Simulation summary

Cs2TiBr3I3 in R3m by WC -> hole eff. mass (directional harmonic avg.) 0.747 m_e